Calculated properties

Calculations on C replacing Sb in ordered Ga0.875Al0.125Sb (F-43m, No. 216) (Wyckoff 16e, x = 0.37, y = 0.37, z = 0.37) with r2SCAN+rVV10 with HSE06 band edges yield a transition level above valence band (0/-1) of 0.02 eV and a transition level below conduction band (0/-1) of 0.91 eV. With DFT-HSE06, we obtain for the complex formed by Ti replacing Ga and Zn replacing Ga in beta-Ga2O3 (C2/m, No. 12) (remark: shallow levels aren't counted) a highest stable charge of 2 e and a lowest stable charge of -1 e. With DFT-r2SCAN, we obtain for Zr2Ga3(100) surface (Fdd2, No. 43) (terminated by ZrGa over Ga) an outer atoms move out from slab middle (Ga) of 0.01 Å and an outer atoms move out from slab middle (Zr) of -0.15 Å. With DFT-HSE06, we obtain for the (100) surface of AgIn2AsS2 (I-4m2) (ending in AgIn2AsS2 over AgIn2AsS2, from the bulk band edges) an electron affinity of 4.90 eV. With DFT-r2SCAN, we obtain for BaMgSi(100) surface (P4/nmm, No. 129) (terminated by a half layer of BaMgSi over BaMgSi) an outer atoms move out from slab middle (Ba) of -0.03 Å, an outer atoms move out from slab middle (Mg) of -0.22 Å and an outer atoms move out from slab middle (Si) of -0.28 Å. With r2SCAN+rVV10 with HSE06 band edges, we obtain for Sm replacing Cd in CdSnP2 chalcopyrite (at the chemical potential limit most favorable to the defect) (remark: further charges may be stable) a formation energy with Fermi level in mid gap of 1.61 eV. With DFT-HSE06, we obtain for the complex formed by La replacing Hf and La replacing Hf in monoclinic HfO2 (remark: the host may rearrange around La_Hf–La_Hf(+1); a lower state of La_Hf–La_Hf(+1) may be missing; the host may rearrange around La_Hf(+2)) a binding energy (positive if they attract) (Fermi level at the host's own trapped hole's level) of 0.44 eV. With r2SCAN+rVV10 with HSE06 band edges, we obtain for interstitial N in α-GeTe (R3m) a unpaired electrons (charge 0) of 1, a unpaired electrons (charge -1) of 0.00 and a unpaired electrons (charge -3) of 0.00. With DFT-HSE06, we obtain for a Sb vacancy defect in Rb3Sb2Br9 (P21/c, No. 14) (Wyckoff 4e, x = 0.32, y = 0.51, z = 0.15) (remark: further charges may be stable) a transition level above valence band (-1/-3) of 1.26 eV and a transition level below conduction band (-1/-3) of 1.50 eV. Calculations on a random alloy of Cu0.625Ag0.375AlSe2 (I-42d) with DFT-r2SCAN yield a mixing energy of 8.8 meV/atom, an interaction parameter of 0.151 eV per shared site, a density of 4.85 g/cm³ and a volume above Vegard's law of -0.1 %. Calculations on the (01-12) surface of Sr3Nb2O8 (R-3m) (ending in O over SrO, from the bulk band edges) with DFT-r2SCAN yield an ionization energy of 6.17 eV. Calculations on langasite-type Sr3Ga3TaSi2O14(10-10) surface (terminated by O over Sr, from the bulk band edges) with DFT-r2SCAN yield an ionization energy of 7.25 eV. Calculations on GdCBr(001) surface (C2/m, No. 12) (terminated by Br over Gd) with r2SCAN+rVV10 yield a surface energy of 0.12 J/m2. Calculations on CuZn2GaTe4(110) surface (I-42m, No. 121) (terminated by Zn2Te2 over CuGaTe2, from the bulk band edges) with DFT-HSE06 yield an electron affinity of 3.62 eV. With DFT-HSE06, we obtain for the (010) surface of Cd3TeSe2 (Fdd2) (ending in Se over Cd2Te, from the bulk band edges) an ionization energy of 6.06 eV. With DFT-HSE06, we obtain for interstitial H in CuPt-ordered GaAlAs2 (R3m) a transition level above valence band (+1/-1) of 0.87 eV and a transition level below conduction band (+1/-1) of 0.84 eV. With DFT-HSE06, we obtain for a Cu vacancy defect in CsCuS4 (P212121, No. 19) (remark: From another starting structure this defect rearranged the whole cell, so a lower form exists, its energies are upper limits, and its levels may be wrong) a transition level above valence band (+1/0) of 0.09 eV, a transition level below conduction band (+1/0) of 2.76 eV, a transition level above valence band (0/-1) of 0.64 eV and a transition level below conduction band (0/-1) of 2.20 eV. Calculations on Zr2MoO6 (P-1) with r2SCAN+U yield a formation energy of -3.17 eV/atom. Calculations on interstitial Sc in Sc3GaTe6 (Cmc21, No. 36) (at the chemical potential limit most favorable to the defect) with r2SCAN+rVV10 with HSE06 band edges (remark: further charges may be stable) yield a formation energy with Fermi level in mid gap of 2.29 eV. Calculations on spinel CuCr2S4(111) surface (terminated by a half layer of Cr over Cu) with DFT-r2SCAN yield a moment within spheres of topmost atoms (Cr) of 2.94 μB. Calculations on Nd replacing Ba in BaMgAsF (P4/nmm, No. 129) with DFT-HSE06 (remark: further charges may be stable; 4f levels left out) yield a transition level above valence band (+1/0) of 2.17 eV and a transition level below conduction band (+1/0) of 0.03 eV. Calculations on N replacing O in Ba2ScSbO6 (Fm-3m, No. 225) with r2SCAN with HSE06 band edges yield a transition level above valence band (+1/0) of 1.32 eV, a transition level below conduction band (+1/0) of 4.02 eV, a transition level above valence band (0/-1) of 2.19 eV and a transition level below conduction band (0/-1) of 3.16 eV. Calculations on Mg replacing Cu in stannite CuZn2GaSe4 (at the chemical potential limit most favorable to the defect) with r2SCAN with HSE06 band edges yield a formation energy with Fermi level at valence band top (charge +1) of -0.59 eV, a formation energy with Fermi level at valence band top (charge 0) of 1.19 eV and a formation energy with Fermi level at valence band top (charge -1) of 3.74 eV. With DFT-r2SCAN, we obtain for the (001) surface of LiLa2ReO6 (P21/c) (ending in 2 O over LiRe, from the bulk band edges) an electron affinity of 4.95 eV. With r2SCAN with HSE06 band edges, we obtain for vanadium replacing Te in Ba2SrTeO6 (R-3, No. 148) (remark: further charges may be stable) a transition level above valence band (+1/-1) of 1.73 eV, a transition level below conduction band (+1/-1) of 3.55 eV, a transition level above valence band (-1/-2) of 4.06 eV and a transition level below conduction band (-1/-2) of 1.22 eV. With RPA+ on HSE06's orbitals, we obtain for Au_i migration in rutile TiO2 (q=+1) (remark: this method missed its lab check) a migration barrier (along [0 0 1]) of 0.58 eV. With r2SCAN with HSE06 band edges, we obtain for an interstitial H atom in SrGeO3 (P-1, No. 2) (at the chemical potential limit most favorable to the defect) (remark: further charges may be stable) a formation energy with Fermi level at valence band top (charge +1) of -2.32 eV and a formation energy with Fermi level at valence band top (charge -1) of 5.64 eV. With r2SCAN with HSE06 band edges, we obtain for an Ag vacancy defect in ordered AgIn0.5Al0.5O2 (P-3m1, No. 164) (assuming phase equilibrium with the bulk decomposition products) (remark: further charges may be stable) a formation energy with Fermi level at valence band top (charge 0) of 2.17 eV and a formation energy with Fermi level at valence band top (charge -1) of 2.44 eV. With DFT-r2SCAN, we obtain for the (100) surface of Hf3Sn2S8 (C2/m) (ending in Sn over 4 S, from the bulk band edges) an electron affinity of 3.78 eV. Calculations on a Mg vacancy defect in ordered Mg0.5Zn0.5SnAs2 (I-4, No. 82) with r2SCAN+rVV10 with HSE06 band edges (remark: further charges may be stable) yield a transition level above valence band (+1/-2) of 0.38 eV and a transition level below conduction band (+1/-2) of 0.59 eV. With r2SCAN with HSE06 band edges, we obtain for Fe replacing Ti in Ba4Ti3O10 (Fmm2, No. 42) (multiplicity 8, Wyckoff letter c, fractional position 0, 0.14, 0.49) (remark: further charges may be stable) a unpaired electrons (charge +1) of 3, a unpaired electrons (charge 0) of 4, a unpaired electrons (charge -1) of 5 and a unpaired electrons (charge -2) of 4. Calculations on the (011) surface of BaAs2 (Pc) (ending in As over Ba, from the bulk band edges) with DFT-HSE06 yield an ionization energy of 3.96 eV.